Q: What does DFT-PBEsol give for BiTh2N2 (space group #139) (wavelength: 633, thickness: 10)?
A: The b* component in CIE L*a*b* color space is -11, the chroma C* is 12, the flat-surface solar absorptance is 57 %, the T_vis (10 nm film) is 58 % and the photon-energy span of the hyperbolic band is 1.15 eV.

Task: estimate the DFT-PBEsol result for MgPtGe (space group Pnma) (wavelength: 633, thickness: 10).
Answer: b* component in CIE L*a*b* color space 20, chroma C* 20, flat-surface solar absorptance 30 %, light transmittance τv of a layer of thickness 10 nm under daylight illumination 40 %, photon-energy span of the hyperbolic band 0.00 eV and polarised reflectance contrast ΔR at 633 nm 10 points

Task: estimate the DFT (r2SCAN) result for Pb3Zn17S17 (space group #156) (wavelength: 555, thickness: 200).
Answer: b* component in CIE L*a*b* color space -1, chroma C* 1, flat-surface solar absorptance 75 %, light transmittance τv of a layer of thickness 200 nm under daylight illumination 4 %, photon-energy span of the hyperbolic band 0.41 eV and polarised reflectance contrast ΔR at 555 nm 21 points

Task: estimate the DFT-PBEsol result for Th3C2As (space group #164) (wavelength: 633, thickness: 10).
Answer: b* component in CIE L*a*b* color space 5, chroma C* 5, flat-surface solar absorptance 55 %, light transmittance τv of a layer of thickness 10 nm under daylight illumination 36 %, photon-energy span of the hyperbolic band 0.22 eV and polarised reflectance contrast ΔR at 633 nm 3 points

Q: What does DFT-PBEsol give for Au4GaSn3Sb (space group #160) (wavelength: 633, thickness: 10)?
A: The b* component in CIE L*a*b* color space is 3, the chroma C* is 3, the flat-surface solar absorptance is 21 %, the light transmittance τv of a layer of thickness 10 nm under daylight illumination is 18 %, the photon-energy span of the hyperbolic band is 0.00 eV and the polarised reflectance contrast ΔR at 633 nm is 1 points.

Q: What does DFT-PBEsol give for BaOs2B2 (space group I4/mmm) (wavelength: 633, thickness: 10)?
A: The b* component in CIE L*a*b* color space is 0.00, the chroma C* is 1, the flat-surface solar absorptance is 60 %, the light transmittance τv of a layer of thickness 10 nm under daylight illumination is 41 %, the photon-energy span of the hyperbolic band is 0.68 eV and the polarised reflectance contrast ΔR at 633 nm is 8 points.

Q: What does DFT (r2SCAN) give for BaBiPo2Te (space group P21/m) (wavelength: 633, thickness: 10)?
A: The b* component in CIE L*a*b* color space is 8, the chroma C* is 9, the flat-surface solar absorptance is 39 %, the light transmittance τv of a layer of thickness 10 nm under daylight illumination is 59 %, the photon-energy span of the hyperbolic band is 1.12 eV and the polarised reflectance contrast ΔR at 633 nm is 41 points.

Q: What does DFT-PBEsol give for LuNiGa4 (space group #63) (wavelength: 633, thickness: 10)?
A: The b* component in CIE L*a*b* color space is 2, the chroma C* is 2, the flat-surface solar absorptance is 34 %, the light transmittance τv of a layer of thickness 10 nm under daylight illumination is 14 %, the photon-energy span of the hyperbolic band is 0.00 eV and the polarised reflectance contrast ΔR at 633 nm is 6 points.

Task: estimate the DFT-PBEsol result for SrMg7P (space group #107) (wavelength: 532, thickness: 10).
Answer: b* component in CIE L*a*b* color space 1, chroma C* 2, flat-surface solar absorptance 25 %, light transmittance τv of a layer of thickness 10 nm under daylight illumination 25 %, photon-energy span of the hyperbolic band 0.00 eV and polarised reflectance contrast ΔR at 532 nm 11 points

Task: estimate the DFT-PBEsol result for PtInAl (space group #166) (wavelength: 633, thickness: 10).
Answer: b* component in CIE L*a*b* color space 30, chroma C* 32, flat-surface solar absorptance 25 %, light transmittance τv of a layer of thickness 10 nm under daylight illumination 56 %, photon-energy span of the hyperbolic band 0.00 eV and polarised reflectance contrast ΔR at 633 nm 2 points

Task: estimate the DFT-PBEsol result for Cs3PtAu2 (space group P63/mmc) (wavelength: 1064, thickness: 10).
Answer: b* component in CIE L*a*b* color space 0.00, chroma C* 7, flat-surface solar absorptance 64 %, light transmittance τv of a layer of thickness 10 nm under daylight illumination 70 %, photon-energy span of the hyperbolic band 1.57 eV and polarised reflectance contrast ΔR at 1064 nm 58 points

Q: What does DFT-PBEsol give for SrAuZn (space group #187) (wavelength: 633, thickness: 10)?
A: The b* component in CIE L*a*b* color space is -4, the chroma C* is 4, the flat-surface solar absorptance is 31 %, the light transmittance τv of a layer of thickness 10 nm under daylight illumination is 36 %, the photon-energy span of the hyperbolic band is 0.00 eV and the polarised reflectance contrast ΔR at 633 nm is 42 points.